At the DFT (PBEsol) level, polar orthorhombic (Pca21) Hf0.5Zr0.5O2 with Y on 3.12% of the cation sites, Gd on 3.12% of the cation sites and compensating vacancies on 1.56% of the O sites (stress-free, one quasi-random Hf15Zr15YGdO63 cell, single domain, axis 1 the long one and 3 along the polarization as counted from fluorite) (remark: not checked against measurements) shows an elastic tensor component C<sub>11</sub> of 359 GPa, an elastic tensor component C<sub>22</sub> of 368 GPa, an elastic tensor component C<sub>33</sub> of 363 GPa, an elastic tensor component C<sub>23</sub> of 124 GPa, an elastic tensor component C<sub>13</sub> of 115 GPa and an elastic tensor component C<sub>12</sub> of 145 GPa.

At the r2SCAN meta-GGA level, wurtzite GaN with 33.3% Gd on the cation sublattice ((0001) thin film under -2% biaxial strain, one quasirandom Ga<sub>32</sub>Gd<sub>16</sub>N<sub>48</sub> supercell, monodomain state) (remark: not checked against measurements) shows an elastic tensor component C<sub>11</sub> of 227 GPa, an elastic tensor component C<sub>12</sub> of 124 GPa, an elastic tensor component C<sub>13</sub> of 119 GPa, an elastic tensor component C<sub>33</sub> of 249 GPa and an elastic tensor component C<sub>44</sub> of 45 GPa.

According to r2SCAN meta-GGA, wurtzite GaN with 8.33% Zn and 8.33% Sn on the cation sublattice (zero stress, one Ga<sub>40</sub>Zn<sub>4</sub>Sn<sub>4</sub>N<sub>48</sub> special quasirandom structure (SQS), single-domain) (remark: not checked against measurements) has an elastic tensor component C<sub>11</sub> of 337 GPa, an elastic tensor component C<sub>12</sub> of 128 GPa, an elastic tensor component C<sub>13</sub> of 95 GPa, an elastic tensor component C<sub>33</sub> of 361 GPa and an elastic tensor component C<sub>44</sub> of 89 GPa.

At the r2SCAN meta-GGA level, wurtzite AlN with 33.3% Lu on the cation sublattice ((0001) thin film under +1% biaxial strain, one quasirandom Al<sub>32</sub>Lu<sub>16</sub>N<sub>48</sub> supercell, monodomain state) (remark: not checked against measurements) shows an elastic tensor component C<sub>11</sub> of 274 GPa, an elastic tensor component C<sub>12</sub> of 129 GPa, an elastic tensor component C<sub>13</sub> of 122 GPa, an elastic tensor component C<sub>33</sub> of 213 GPa and an elastic tensor component C<sub>44</sub> of 96 GPa.

At the HSE06 hybrid DFT level, As-doped wurtzite AlN (4.17% anion substitution) (variable-cell relaxation to zero stress, Al<sub>48</sub>N<sub>46</sub>As<sub>2</sub> supercell, single-domain state) (remark: not checked against measurements) shows an elastic tensor component C<sub>11</sub> of 381 GPa, an elastic tensor component C<sub>12</sub> of 137 GPa, an elastic tensor component C<sub>13</sub> of 101 GPa, an elastic tensor component C<sub>33</sub> of 374 GPa and an elastic tensor component C<sub>44</sub> of 114 GPa.

According to DFT-LDA, wurtzite GaN with 8.33% Ca and 8.33% Ti on the cation sublattice (zero stress, one Ga<sub>40</sub>Ca<sub>4</sub>Ti<sub>4</sub>N<sub>48</sub> special quasirandom structure (SQS), single-domain) (remark: not checked against measurements) has an elastic tensor component C<sub>11</sub> of 306 GPa, an elastic tensor component C<sub>12</sub> of 138 GPa, an elastic tensor component C<sub>13</sub> of 112 GPa, an elastic tensor component C<sub>33</sub> of 309 GPa and an elastic tensor component C<sub>44</sub> of 79 GPa.

According to r2SCAN+rVV10, wurtzite AlN with 25% In on the cation sublattice (zero stress, one Al<sub>36</sub>In<sub>12</sub>N<sub>48</sub> special quasirandom structure (SQS), single-domain) (remark: not checked against measurements) has an elastic tensor component C<sub>11</sub> of 346 GPa, an elastic tensor component C<sub>12</sub> of 133 GPa, an elastic tensor component C<sub>13</sub> of 106 GPa, an elastic tensor component C<sub>33</sub> of 346 GPa and an elastic tensor component C<sub>44</sub> of 97 GPa.

At the r2SCAN meta-GGA level, Gd-substituted polar orthorhombic ZrO<sub>2</sub> with Gd on 18.8% of cation sites and 4.69% of the O sites vacant to compensate it (zero external stress, one Zr<sub>26</sub>Gd<sub>6</sub>O<sub>61</sub> SQS supercell, one domain, index 1 for the long axis and 3 for the polar axis, pointing along P relative to fluorite) (remark: not checked against measurements; the polar phase is strongly distorted; a more distorted form of the stress-free polar phase is lower; linear only in small strains) shows an elastic tensor component C<sub>11</sub> of 294 GPa, an elastic tensor component C<sub>22</sub> of 362 GPa, an elastic tensor component C<sub>33</sub> of 358 GPa, an elastic tensor component C<sub>23</sub> of 127 GPa, an elastic tensor component C<sub>13</sub> of 93 GPa and an elastic tensor component C<sub>12</sub> of 122 GPa.

At the r2SCAN meta-GGA level, wurtzite GaN with 33.3% La on the cation sublattice (zero stress, one Ga<sub>32</sub>La<sub>16</sub>N<sub>48</sub> special quasirandom structure (SQS), single-domain) (remark: not checked against measurements) shows an elastic tensor component C<sub>11</sub> of 176 GPa, an elastic tensor component C<sub>12</sub> of 100 GPa, an elastic tensor component C<sub>13</sub> of 99 GPa, an elastic tensor component C<sub>33</sub> of 209 GPa and an elastic tensor component C<sub>44</sub> of 36 GPa.

At the DFT (PBEsol) level, the noncentrosymmetric orthorhombic Pca2₁ polymorph of Hf<sub>0.5</sub>Zr<sub>0.5</sub>O<sub>2</sub> ((101) film, -3% biaxial strain, Hf<sub>16</sub>Zr<sub>16</sub>O<sub>64</sub> SQS cell, single domain, axis 1 = long axis, axis 3 ∥ P (fluorite reference)) (remark: not checked against measurements) shows an elastic tensor component C<sub>11</sub> of 430 GPa, an elastic tensor component C<sub>22</sub> of 369 GPa, an elastic tensor component C<sub>33</sub> of 376 GPa, an elastic tensor component C<sub>23</sub> of 136 GPa, an elastic tensor component C<sub>13</sub> of 138 GPa and an elastic tensor component C<sub>12</sub> of 194 GPa.

According to r2SCAN meta-GGA, polar orthorhombic (Pca21) Hf0.5Zr0.5O2 with Al on 6.25% of the cation sites and Ta on 6.25% of the cation sites ((001) film at -2% biaxial strain, one quasi-random Hf14Zr14Al2Ta2O64 cell, single domain, axis 1 the long one and 3 along the polarization as counted from fluorite) (remark: not checked against measurements) has an elastic tensor component C<sub>11</sub> of 423 GPa, an elastic tensor component C<sub>22</sub> of 400 GPa, an elastic tensor component C<sub>33</sub> of 410 GPa, an elastic tensor component C<sub>23</sub> of 150 GPa, an elastic tensor component C<sub>13</sub> of 125 GPa and an elastic tensor component C<sub>12</sub> of 179 GPa.

At the r2SCAN+rVV10 level, cation-deficient wurtzite GaN with 4.17% of cation sites vacant to compensate Zr on 12.5% of cation sites (zero stress, one Ga<sub>40</sub>Zr<sub>6</sub>N<sub>48</sub> special quasirandom structure (SQS), single-domain) (remark: not checked against measurements) shows an elastic tensor component C<sub>11</sub> of 301 GPa, an elastic tensor component C<sub>12</sub> of 133 GPa, an elastic tensor component C<sub>13</sub> of 102 GPa, an elastic tensor component C<sub>33</sub> of 282 GPa and an elastic tensor component C<sub>44</sub> of 82 GPa.

According to DFT (PBEsol), Ce-alloyed polar Pca2₁ Hf<sub>0.5</sub>Zr<sub>0.5</sub>O<sub>2</sub> with Ce on 12.5% of cation sites ((111) film, -2% biaxial strain, Hf<sub>14</sub>Zr<sub>14</sub>Ce<sub>4</sub>O<sub>64</sub> SQS cell, single domain, axis 1 = long axis, axis 3 ∥ P (fluorite reference)) (remark: not checked against measurements) has an elastic tensor component C<sub>11</sub> of 385 GPa, an elastic tensor component C<sub>22</sub> of 390 GPa, an elastic tensor component C<sub>33</sub> of 381 GPa, an elastic tensor component C<sub>23</sub> of 145 GPa, an elastic tensor component C<sub>13</sub> of 142 GPa and an elastic tensor component C<sub>12</sub> of 167 GPa.

According to r2SCAN meta-GGA, wurtzite AlN with 8.33% Zn and 8.33% Si on the cation sublattice ((0001) thin film under +1% biaxial strain, one quasirandom Al<sub>40</sub>Zn<sub>4</sub>Si<sub>4</sub>N<sub>48</sub> supercell, monodomain state) (remark: not checked against measurements) has an elastic tensor component C<sub>11</sub> of 376 GPa, an elastic tensor component C<sub>12</sub> of 121 GPa, an elastic tensor component C<sub>13</sub> of 103 GPa, an elastic tensor component C<sub>33</sub> of 352 GPa and an elastic tensor component C<sub>44</sub> of 120 GPa.

According to HSE06 hybrid DFT, cation-deficient wurtzite Al<sub>0.75</sub>Sc<sub>0.25</sub>N with 4.17% of cation sites vacant to compensate Zr on 12.5% of cation sites (zero stress, one Al<sub>28</sub>Sc<sub>12</sub>Zr<sub>6</sub>N<sub>48</sub> special quasirandom structure (SQS), single-domain) (remark: not checked against measurements) has an elastic tensor component C<sub>11</sub> of 284 GPa, an elastic tensor component C<sub>12</sub> of 157 GPa, an elastic tensor component C<sub>13</sub> of 124 GPa, an elastic tensor component C<sub>33</sub> of 194 GPa and an elastic tensor component C<sub>44</sub> of 111 GPa.

At the HSE06 hybrid DFT level, AlN (wurtzite, compensated vacancies, cation sites 4.17% vacant, N sites 4.17% vacant) (variable-cell relaxation to zero stress, Al<sub>46</sub>N<sub>46</sub> supercell, single-domain state) shows an elastic tensor component C<sub>11</sub> of 349 GPa, an elastic tensor component C<sub>12</sub> of 131 GPa, an elastic tensor component C<sub>13</sub> of 99 GPa, an elastic tensor component C<sub>33</sub> of 305 GPa and an elastic tensor component C<sub>44</sub> of 105 GPa.

At the r2SCAN+rVV10 level, P-doped wurtzite GaN (4.17% anion substitution) (variable-cell relaxation to zero stress, Ga<sub>48</sub>P<sub>2</sub>N<sub>46</sub> supercell, single-domain state) (remark: not checked against measurements) shows an elastic tensor component C<sub>11</sub> of 349 GPa, an elastic tensor component C<sub>12</sub> of 131 GPa, an elastic tensor component C<sub>13</sub> of 94 GPa, an elastic tensor component C<sub>33</sub> of 389 GPa and an elastic tensor component C<sub>44</sub> of 93 GPa.

According to HSE06 hybrid DFT, wurtzite AlN with 2.08% Li and 4.17% Ti on the cation sublattice (zero stress, one Al<sub>45</sub>Ti<sub>2</sub>LiN<sub>48</sub> special quasirandom structure (SQS), single-domain) (remark: not checked against measurements) has an elastic tensor component C<sub>11</sub> of 387 GPa, an elastic tensor component C<sub>12</sub> of 140 GPa, an elastic tensor component C<sub>13</sub> of 113 GPa, an elastic tensor component C<sub>33</sub> of 345 GPa and an elastic tensor component C<sub>44</sub> of 118 GPa.

According to DFT-LDA, Ce-alloyed polar Pca2₁ ZrO<sub>2</sub> with Ce on 12.5% of cation sites ((111) film, 0% biaxial strain, Zr<sub>28</sub>Ce<sub>4</sub>O<sub>64</sub> SQS cell, single domain, axis 1 = long axis, axis 3 ∥ P (fluorite reference)) (remark: not checked against measurements) has an elastic tensor component C<sub>11</sub> of 373 GPa, an elastic tensor component C<sub>22</sub> of 388 GPa, an elastic tensor component C<sub>33</sub> of 378 GPa, an elastic tensor component C<sub>23</sub> of 143 GPa, an elastic tensor component C<sub>13</sub> of 137 GPa and an elastic tensor component C<sub>12</sub> of 160 GPa.

According to DFT-LDA, Pca2₁ ZrO<sub>2</sub> with Sc on 3.12% and Ta on 3.12% of the cation sites (zero external stress, one Zr<sub>30</sub>ScTaO<sub>64</sub> SQS supercell, one domain, index 1 for the long axis and 3 for the polar axis, pointing along P relative to fluorite) (remark: not checked against measurements) has an elastic tensor component C<sub>11</sub> of 402 GPa, an elastic tensor component C<sub>22</sub> of 393 GPa, an elastic tensor component C<sub>33</sub> of 373 GPa, an elastic tensor component C<sub>23</sub> of 132 GPa, an elastic tensor component C<sub>13</sub> of 127 GPa and an elastic tensor component C<sub>12</sub> of 165 GPa.

At the r2SCAN meta-GGA level, wurtzite ZnO with 8.33% Ca on the cation sublattice (zero stress, one Zn<sub>44</sub>Ca<sub>4</sub>O<sub>48</sub> special quasirandom structure (SQS), single-domain) (remark: not checked against measurements) shows an elastic tensor component C<sub>11</sub> of 197 GPa, an elastic tensor component C<sub>12</sub> of 124 GPa, an elastic tensor component C<sub>13</sub> of 110 GPa, an elastic tensor component C<sub>33</sub> of 185 GPa and an elastic tensor component C<sub>44</sub> of 37 GPa.

According to DFT-LDA, wurtzite GaN with 16.7% Mg and 16.7% Ti on the cation sublattice ((0001) thin film under 0% biaxial strain, one quasirandom Ga<sub>32</sub>Mg<sub>8</sub>Ti<sub>8</sub>N<sub>48</sub> supercell, monodomain state) (remark: not checked against measurements) has an elastic tensor component C<sub>11</sub> of 303 GPa, an elastic tensor component C<sub>12</sub> of 137 GPa, an elastic tensor component C<sub>13</sub> of 115 GPa, an elastic tensor component C<sub>33</sub> of 290 GPa and an elastic tensor component C<sub>44</sub> of 78 GPa.

At the HSE06 hybrid DFT level, wurtzite GaN:O with 6.25% anion-site substitution and 2.08% of cation sites vacant for charge compensation (variable-cell relaxation to zero stress, Ga<sub>47</sub>N<sub>45</sub>O<sub>3</sub> supercell, single-domain state) (remark: not checked against measurements) shows an elastic tensor component C<sub>11</sub> of 350 GPa, an elastic tensor component C<sub>12</sub> of 128 GPa, an elastic tensor component C<sub>13</sub> of 94 GPa, an elastic tensor component C<sub>33</sub> of 378 GPa and an elastic tensor component C<sub>44</sub> of 95 GPa.

According to r2SCAN+rVV10, Sr-substituted polar orthorhombic HfO<sub>2</sub> with Sr on 6.25% of cation sites and 3.12% of the O sites vacant to compensate it (zero external stress, one Hf<sub>30</sub>Sr<sub>2</sub>O<sub>62</sub> SQS supercell, one domain, index 1 for the long axis and 3 for the polar axis, pointing along P relative to fluorite) (remark: not checked against measurements) has an elastic tensor component C<sub>11</sub> of 367 GPa, an elastic tensor component C<sub>22</sub> of 358 GPa, an elastic tensor component C<sub>33</sub> of 364 GPa, an elastic tensor component C<sub>23</sub> of 118 GPa, an elastic tensor component C<sub>13</sub> of 113 GPa and an elastic tensor component C<sub>12</sub> of 140 GPa.

According to DFT-LDA, wurtzite AlN with 33.3% Nd on the cation sublattice (zero stress, one Al<sub>32</sub>Nd<sub>16</sub>N<sub>48</sub> special quasirandom structure (SQS), single-domain) (remark: not checked against measurements) has an elastic tensor component C<sub>11</sub> of 217 GPa, an elastic tensor component C<sub>12</sub> of 119 GPa, an elastic tensor component C<sub>13</sub> of 114 GPa, an elastic tensor component C<sub>33</sub> of 234 GPa and an elastic tensor component C<sub>44</sub> of 51 GPa.

According to r2SCAN meta-GGA, polar o-phase (Pca21) HfO<sub>2</sub> containing uncompensated O vacancies at a site concentration of 1.56% (single-domain (111)-oriented film, 0% biaxial strain, Hf<sub>32</sub>O<sub>63</sub> supercell, axis 1 along the long axis, axis 3 along the polarization referenced to fluorite) (remark: not checked against measurements) has an elastic tensor component C<sub>11</sub> of 390 GPa, an elastic tensor component C<sub>22</sub> of 411 GPa, an elastic tensor component C<sub>33</sub> of 397 GPa, an elastic tensor component C<sub>23</sub> of 131 GPa, an elastic tensor component C<sub>13</sub> of 112 GPa and an elastic tensor component C<sub>12</sub> of 150 GPa.

At the DFT-LDA level, Sr-substituted polar orthorhombic Hf<sub>0.5</sub>Zr<sub>0.5</sub>O<sub>2</sub> with Sr on 9.38% of cation sites and 4.69% of the O sites vacant to compensate it (zero external stress, one Zr<sub>15</sub>Hf<sub>14</sub>Sr<sub>3</sub>O<sub>61</sub> SQS supercell, one domain, index 1 for the long axis and 3 for the polar axis, pointing along P relative to fluorite) (remark: not checked against measurements) shows an elastic tensor component C<sub>11</sub> of 312 GPa, an elastic tensor component C<sub>22</sub> of 347 GPa, an elastic tensor component C<sub>33</sub> of 353 GPa, an elastic tensor component C<sub>23</sub> of 131 GPa, an elastic tensor component C<sub>13</sub> of 128 GPa and an elastic tensor component C<sub>12</sub> of 142 GPa.

At the DFT (PBEsol) level, Ni-substituted polar orthorhombic ZrO<sub>2</sub> with Ni on 9.38% of cation sites and 4.69% of the O sites vacant to compensate it (zero external stress, one Zr<sub>29</sub>Ni<sub>3</sub>O<sub>61</sub> SQS supercell, one domain, index 1 for the long axis and 3 for the polar axis, pointing along P relative to fluorite) (remark: not checked against measurements) shows an elastic tensor component C<sub>11</sub> of 268 GPa, an elastic tensor component C<sub>22</sub> of 334 GPa, an elastic tensor component C<sub>33</sub> of 327 GPa, an elastic tensor component C<sub>23</sub> of 115 GPa, an elastic tensor component C<sub>13</sub> of 85 GPa and an elastic tensor component C<sub>12</sub> of 114 GPa.

According to r2SCAN+rVV10, wurtzite Al<sub>0.67</sub>Sc<sub>0.33</sub>N with 8.33% Y on the cation sublattice ((0001) thin film under -2% biaxial strain, one quasirandom Al<sub>28</sub>Sc<sub>16</sub>Y<sub>4</sub>N<sub>48</sub> supercell, monodomain state) (remark: not checked against measurements) has an elastic tensor component C<sub>11</sub> of 287 GPa, an elastic tensor component C<sub>12</sub> of 157 GPa, an elastic tensor component C<sub>13</sub> of 132 GPa, an elastic tensor component C<sub>33</sub> of 238 GPa and an elastic tensor component C<sub>44</sub> of 80 GPa.

At the r2SCAN+rVV10 level, cation-deficient wurtzite AlN with 6.25% of cation sites vacant to compensate Si on 18.8% of cation sites (zero stress, one Al<sub>36</sub>Si<sub>9</sub>N<sub>48</sub> special quasirandom structure (SQS), single-domain) (remark: not checked against measurements) shows an elastic tensor component C<sub>11</sub> of 381 GPa, an elastic tensor component C<sub>12</sub> of 129 GPa, an elastic tensor component C<sub>13</sub> of 99 GPa, an elastic tensor component C<sub>33</sub> of 352 GPa and an elastic tensor component C<sub>44</sub> of 115 GPa.

According to DFT (PBEsol), wurtzite Al0.75Sc0.25N with Y on 16.7% of the cation sites ((0001) film at -3% biaxial strain, one quasi-random Al28Sc12Y8N48 cell, single domain) (remark: not checked against measurements) has an elastic tensor component C<sub>11</sub> of 259 GPa, an elastic tensor component C<sub>12</sub> of 150 GPa, an elastic tensor component C<sub>13</sub> of 129 GPa, an elastic tensor component C<sub>33</sub> of 226 GPa and an elastic tensor component C<sub>44</sub> of 62 GPa.

At the HSE06 hybrid DFT level, cation-deficient wurtzite Al<sub>0.67</sub>Sc<sub>0.33</sub>N with 2.08% of cation sites vacant to compensate Si on 6.25% of cation sites (zero stress, one Al<sub>28</sub>Sc<sub>16</sub>Si<sub>3</sub>N<sub>48</sub> special quasirandom structure (SQS), single-domain) (remark: not checked against measurements) shows an elastic tensor component C<sub>11</sub> of 306 GPa, an elastic tensor component C<sub>12</sub> of 142 GPa, an elastic tensor component C<sub>13</sub> of 124 GPa, an elastic tensor component C<sub>33</sub> of 204 GPa and an elastic tensor component C<sub>44</sub> of 95 GPa.